Simulation summary

| Crystal | Functional | Shortest adsorbate-to-substrate B–Ru bond distance [Å] |
|---|---|---|
| atomic B adsorbed on Ru(10-15) | rev-vdW-DF2 | 2.09 |